DFT results

- a-HfO2 with a surface OH coverage of 6.7 per nm², reaction C2F3O2* + H2O → CF3COOH + OH* at a full inhibitor layer of CF3COOH (bound by CF3COOH + OH* → C2O2F3* + H2O; 4.2 per nm²), A = 1.19 nm² per cell: r²SCAN+rVV10 (remark: one patch of a glass that a learned potential made) H-O distance at the transition state (a bond that the reaction forms) 1.02 Å, O-Hf distance at the transition state (a bond that the reaction forms) 2.03 Å, O-H distance at the transition state (a bond that the reaction breaks) 1.57 Å, lower bound on the transition state's imaginary frequency 132 cm-1, zero-point correction to the transition-state energy (relative to the separated reactants) 0.06 eV